{"compound": "B11 ZrAg", "space_group": "P4/nmm", "system": "-0.5% biaxial strain in the (100) plane", "method": "r2SCAN", "DOS near EF (about ±0.2 eV) [states/eV per atom]": 0.540, "Fermi velocity averaged over the Fermi surface [10⁵ m/s]": 5.020, "elastic strain energy [meV/atom]": 0.457, "⟨σ∥⟩ (tension positive) [GPa]": -0.730}
{"compound": "Hg10NiSm3", "space_group": "Pmmm", "method": "PBE", "lattice constant a [Å]": 3.625, "b-axis length [Å]": 4.926, "unit-cell parameter c [Å]": 19.00}
{"compound": "Sn", "space_group": "Ia-3", "method": "PBEsol", "DOS near EF (about ±0.2 eV) [states/eV per atom]": 0.267, "relative total energy (P63/mmc phase taken as zero) [meV/atom]": 43.63}
{"compound": "In2TeS", "space_group": "Fmmm", "system": "+2% biaxial strain in the (010) plane", "method": "r2SCAN", "longest Te bond length in the first coordination shell [Å]": 2.829, "εzz (z normal to the (010) plane) [%]": -1.311}
{"compound": "V2S3Te", "space_group": "P3m1", "method": "r2SCAN", "DOS near EF (about ±0.4 eV) [states/eV per atom]": 0.333, "degree of spin polarisation around EF [%]": -31.50, "largest on-site spin moment [μ_B]": 0.988}
{"compound": "1T-tantalum(IV) selenide", "system": "-0.75% biaxial strain in the (0001) plane", "method": "PBE+D3(BJ)", "lattice constant a [Å]": 3.412, "unit-cell parameter c [Å]": 6.165, "ρ [g/cc]": 9.052, "mean nearest-neighbor separation [Å]": 2.591, "distance from selenium to the closest atom in its first coordination shell [Å]": 2.591, "longest Se bond length in the first coordination shell [Å]": 2.591, "expt.": "unstrained TaSe2 (1T, P-3m1): a = 3.477, c = 6.272 Å, density 8.569 g/cm³"}
{"compound": "InCuI4", "space_group": "P-3m1", "method": "PBE+D3(BJ)", "volume per atom [Å³/atom]": 31.5}
{"compound": "Cd2Y2KCsN4", "space_group": "I-42m", "system": "+1.6% biaxial strain in the (001) plane, other dimensions held", "method": "PBEsol", "mean nearest-neighbor separation [Å]": 2.459, "distance from potassium to the closest atom in its first coordination shell [Å]": 3.155, "longest K bond length in the first coordination shell [Å]": 3.230}
{"compound": "GeSnO3", "space_group": "Amm2", "method": "RPBE", "electron band mass [m_e]": 0.36}
{"compound": "In9NiCoK", "space_group": "P-6m2", "system": "+1.2% biaxial strain in the (10-10) plane", "method": "PET-MAD-S 1.6 (machine-learned potential)", "volume per atom [Å³/atom]": 23.8}
{"compound": "PdTeSe", "space_group": "P3m1", "system": "+3% biaxial strain in the (0001) plane", "method": "PBE+D2", "remark": "doubtful", "Fermi velocity averaged over the Fermi surface [10⁵ m/s]": 5.636}
{"compound": "elpasolite YNaCs2Br6", "method": "PBE", "calculated E_gap [eV]": 4.14}
{"compound": "SnTiO3", "space_group": "Amm2", "system": "at 2.5 GPa", "method": "PBEsol", "volume change [%]": -2.210}
{"compound": "BaFe2PAs", "space_group": "I4mm", "system": "+3.6% uniaxial strain along [110], other dimensions held", "method": "PBEsol", "DOS near EF (about ±0.2 eV) [states/eV per atom]": 0.563, "elastic strain energy [meV/atom]": 13.68, "uniaxial stress (tension positive) [GPa]": 6.581}
{"compound": "RhAl3N", "space_group": "Pm-3m", "system": "on the lattice of Fe3RhN", "method": "PBE", "VRH Poisson's ratio": 0.372, "aggregate compressional wave velocity VP [km/s]": 7.323, "transverse elastic wave velocity in the polycrystal [km/s]": 3.309, "Debye temperature derived from elastic moduli [K]": 493.3}
{"compound": "hcp ruthenium metal", "space_group": "P63/mmc", "system": "-1% biaxial strain in the (0001) plane", "method": "LDA", "DOS near EF (about ±0.2 eV) [states/eV per atom]": 0.753, "Fermi velocity averaged over the Fermi surface [10⁵ m/s]": 7.159}